Task: estimate the rVV10 result for a two-dimensional crystal of In2SeS (space group R3m, #160) (layer number N = 1) (remark: doubtful).
Answer: electron affinity 4.8 eV

Q: What does DFT-PBE give for Cu2BiSb (space group P-6m2, #187) ((0001) biaxial strain, ε∥ = -2%)?
A: The lattice constant a is 4.224 Å and the lattice constant c is 5.316 Å.

Task: estimate the B3LYP result for a neutral Ga-on-In antisite in InGaSc2N4 (space group P3m1) (32-atom cell).
Answer: calculated widest gap near the Fermi level 2.991 eV and calculated gap between filled and empty levels 2.991 eV

Q: What does DFT-PBEsol give for a (100)-oriented slab of HfWNi4 (thickness ≈ 8 Å, indexed as {001} in the underlying tetragonal cell, Fe substituted for the outermost Ni)?
A: The work function is 4.4 eV.

Task: estimate the DFT-r2SCAN result for IrWO5 (space group Amm2, #38).
Answer: density of states within about 0.4 eV of the Fermi level 0.249 states/eV per atom

Q: What does DFT-PBE give for B27 titanium monosilicide?
A: The density of states within about 0.4 eV of the Fermi level is 0.386 states/eV per atom.

Task: estimate the DFT-PBEsol result for a WMoSi4(100) slab (space group C2/m, #12) (11.7 Å thick layer).
Answer: work function 4.5 eV

Task: estimate the DFT-PBEsol result for In substituting for Ag (next to 2 Ag, 2 Cu, 4 Ni and 4 Sn) in AgCuNiSn (space group Pm) (12.5% In).
Answer: lattice constant a 5.121 Å, lattice constant b 4.290 Å, lattice constant c 5.488 Å, mean distance from the doped site to its 12 nearest neighbours 2.847 Å and change in volume per atom 1.747 %

Task: estimate the DFT-PBEsol result for a N-on-O substitution (N(O)) (site 2 of 2) in ScInGa2O6 (space group R3, #146) (with 16.7% nitrogen).
Answer: lattice constant a 5.243 Å, lattice constant c 13.81 Å, mean distance from the doped site to its 4 nearest neighbours 2.125 Å and change in volume per atom 1.937 %

Task: estimate the DFT-PBE result for a neutral In-on-Ga antisite defect (In(Ga)) in InGaAlAs3 (space group Imm2, #44) (30 atoms per supercell, pure elements as reference).
Answer: formation energy 0.2 eV

Task: estimate the DFT-r2SCAN result for Zn2CdHg3S3Te3 (space group Cm, #8).
Answer: density 6.495 g/cm³, mean distance to the nearest neighbour 2.500 Å, lattice constant a 7.482 Å, lattice constant b 12.97 Å, lattice constant c 7.405 Å and β of the conventional cell 109.6 °

Task: estimate the PET-OMAD-S (machine-learned potential) result for a Zr2CSn MAX phase(11-20) slab (8.4 Å thick layer).
Answer: surface energy 2.1 J/m2

Task: estimate the HSE06@PBE result for a two-dimensional crystal of yttrium chloride (space group C2/m, #12) (layer number N = 1).
Answer: electron affinity 2.7 eV

Task: estimate the DFT-HSE06 result for a two-dimensional crystal of indium monoselenide.
Answer: electron affinity 3.7 eV

Task: estimate the DFT-PBE result for GeHf2O6 (space group C222).
Answer: volume 22 Å³/atom

Task: estimate the DFT-PBE result for a monoclinic AlGaO3(100) slab (17.7 Å thick layer) (remark: doubtful: it includes the strain energy of another functional's geometry).
Answer: surface energy 0.4 J/m2